Calculated properties

r2SCAN with semicore states predicts that an In atom (bonded to 4 O at 2.02 to 2.10 Å) in a-InGaZnO$_4$ at a low density of 4.75 g/cm³ (no defects, quench #2) (remark: such values missed their lab check, which had only other elements; a learned potential made the glass) has a ¹¹⁵In quadrupolar coupling constant C_Q of -292 MHz.